compound & symmetry & case & method & remark & formation energy [eV] \\
\hline
LaYTa2O8 & C2, #5 & neutral point defect Cu_i, 24-atom simulation cell, with respect to the elemental phases & PBEsol & - & 4.11 \\
InGaAl2P4 & P-42m, #111 & neutral point defect Li_i, 32-atom simulation cell, with respect to the elemental phases & PBEsol & doubtful: it includes the strain energy of another functional's geometry & 0.26 \\
LaSi2NbO8 & I-4m2, #119 & neutral point defect V_Si (site 2 of 2), 36-atom simulation cell, with respect to the elemental phases & PET-OMat-S+D3(BJ) (machine-learned potential) & - & 9.53 \\
MgZn5O6 & P3m1 & neutral Mg-on-Zn antisite (site 5 of 5), 36-atom cell, from the pure elements & PBEsol+D3(BJ) & doubtful: it includes the strain energy of another functional's geometry & -2.46 \\
In2Ga3AlAs6 & Pm, #6 & neutral point defect Al_In (site 1 of 2), 24-atom simulation cell, with respect to the elemental phases & PBEsol & doubtful & -0.47 \\
TiTaSi4 & Amm2, #38 & neutral point defect V_Ti, 30-atom simulation cell, with respect to the elemental phases & PET-OMAD-S (machine-learned potential) & - & 2.55 \\
Ag3Cu3AlSn & Pm, #6 & neutral point defect Al_Cu (site 3 of 3), 32-atom simulation cell, with respect to the elemental phases & PBE & - & -0.11 \\
Sn2GeSi3N8 & C2, #5 & neutral point defect Ge_Si (site 1 of 2), 28-atom simulation cell, with respect to the elemental phases & PBEsol & doubtful: it includes the strain energy of another functional's geometry & 2.28 \\
CdZn2S3 & R3, #146 & neutral point defect V_Cd (site 1 of 2), 24-atom simulation cell, with respect to the elemental phases & SevenNet-l3i5+D3(BJ) (machine-learned potential) & - & 3.57 \\
SnSi4Ge5 & Cm, #8 & neutral point defect Ge_i, 30-atom simulation cell, with respect to the elemental phases & PET-MAD-S 1.6 (machine-learned potential) & - & 4.11 \\
2H-tungsten diselenide & P6_3/mmc, #194 & neutral point defect V_Se, 24-atom supercell, Se-rich conditions & PET-OMat-S (machine-learned potential) & doubtful: it includes the strain energy of another functional's geometry & 2.83 \\
antimony selenide & Pnma, #62 & neutral point defect O_i, 40-atom supercell, Sb-rich conditions & LDA & doubtful: it includes the strain energy of another functional's geometry & -0.07 \\